DFT results

SnF2Cl + Cl⁺ dissociation channel of isolated SnF2Cl2⁺ | ωB97M-V//ωB97X-D3(BJ) (remark: not checked against measurements) | dissociation energy at 0 K 4.58 eV
the gas-phase dissociation W(CO)5(N2)⁺ → W(CO)5⁺ + N2 | ωB97M-V//ωB97X-D3(BJ) (remark: not checked against measurements; far from the other functionals) | dissociation energy at 0 K 1.07 eV